Computed values

## V2MoTc (Fm-3m)
r²SCAN results
magnetic moment per atom: 0.00 μB per atom